Computed values

When BaZnB2O5 [C2] is calculated with r2SCAN (remark: signs depend on the cell's orientation), the second-harmonic coefficient (d14) is -1.55 pm/V, the second-harmonic coefficient (d16) is 1.50 pm/V, the second-harmonic coefficient (d22) is -1.35 pm/V and the second-harmonic coefficient (d23) is 0.52 pm/V.